formula; system; method; result
the gas-phase reaction Si(CH3)2(N(CH3)2)2 + SiH3NHSiH3 → Si(CH3)2(N(CH3)2)(N(SiH3)2) + HN(CH3)2; "second reactant: a molecular model of an imide bridge; surface modeled: silicon nitride"; ωB97X-D3(BJ); entropy of reaction at 298 K and 1 bar -11.6 J/(mol K)
bimolecular gas-phase exchange MoO2I2 + TiCl4 → MoO2ClI + TiCl3I; -; ωB97X-D3(BJ); "entropy of reaction at 298 K and 1 bar 17.3 J/(mol K); zero-point energy difference (products minus reactants) 0.1 kJ/mol"
gas-phase reaction WO(OH)2F2 + H2O → WO(OH)3F + HF; -; ωB97X-D3(BJ); "entropy of reaction at 298 K and 1 bar -14.7 J/(mol K); zero-point energy difference (products minus reactants) -2.0 kJ/mol"
the gas-phase protolysis SiH2ClN(CH3)2 + HCl → SiHCl2N(CH3)2 + H2; -; ωB97X-D3(BJ); "entropy of reaction at 298 K and 1 bar -19.6 J/(mol K); zero-point energy difference (products minus reactants) -8.4 kJ/mol"